Calculated properties

Au3 Nb2 Pd4 (space group C2/m) / DFT-r2SCAN / V/N 16.1 Å^3/atom
Pt1 Si1 Ta1 (space group Pnma) / DFT-r2SCAN / V/N 15.1 Å^3/atom